First-principles data

We ran B1WC on GaAl5P6 [P31m] and found that its calculated widest gap near the Fermi level is 2.519 eV and its calculated gap between filled and empty levels is 2.519 eV.

We ran mTASK on Sc3GaN4 [Pmmm] and found that its calculated widest gap near the Fermi level is 1.395 eV and its calculated gap between filled and empty levels is 1.395 eV.

When Ca2Al2O5 [Ima2] is calculated with HSE03, the calculated widest gap near the Fermi level is 5.092 eV and the calculated gap between filled and empty levels is 5.092 eV.

We ran mTASK on Sc substituting for Ga in beta-GaS [P63/mmc] (1 in 16) and found that its calculated widest gap near the Fermi level is 2.466 eV and its calculated gap between filled and empty levels is 2.466 eV. In experiments on undoped GaS (P63/mmc), the band gap is 2.5 eV.

When a neutral missing O atom (v_O) (next to 2 H) in H2NiSeO5 [C2/c] (simulation box of 36 atoms) is calculated with LDA+U, the calculated widest gap near the Fermi level is 2.397 eV and the calculated gap between filled and empty levels is 2.397 eV.

We ran HSE06+D3(BJ) on a neutral missing Se atom (v_Se) (site 1 of 3) in Hf2Sn2S5Se3 [Pm] (simulation box of 24 atoms) and found that its calculated widest gap near the Fermi level is 1.142 eV and its calculated gap between filled and empty levels is 1.142 eV.

When Al substituting for Mg in MgBeZn2O4 [I-42m] (1 in 4) is calculated with TASK, the calculated widest gap near the Fermi level is 3.514 eV and the calculated gap between filled and empty levels is 0.000 eV.

When a neutral Sr self-interstitial (Sr_i) in BaSrAl4O8 [P-31m] (simulation box of 42 atoms) is calculated with r2SCAN+D3(BJ)-ATM, the calculated widest gap near the Fermi level is 4.872 eV and the calculated gap between filled and empty levels is 0.361 eV.

When neutral antisite Te on the Zn sublattice (Te_Zn) in CdZn3S3Te [R3m] (simulation box of 32 atoms) is calculated with DFT-r2SCAN, the calculated widest gap near the Fermi level is 0.936 eV and the calculated gap between filled and empty levels is 0.936 eV.

When Sb substituting for Bi in GeBiTe3 [P-31m] (1 in 6) is calculated with HSE06+D3(BJ), the calculated widest gap near the Fermi level is 0.882 eV and the calculated gap between filled and empty levels is 0.882 eV.

We ran HISS on Rb2HgO2 [I4/mmm] (remark: doubtful: the k-points may have missed a band edge, or a crossing of bands) and found that its calculated widest gap near the Fermi level is 4.459 eV and its calculated gap between filled and empty levels is 4.459 eV.

When SrLa2S2F4 [I4/mmm] is calculated with DFT-HSE06, the calculated widest gap near the Fermi level is 2.715 eV and the calculated gap between filled and empty levels is 2.715 eV.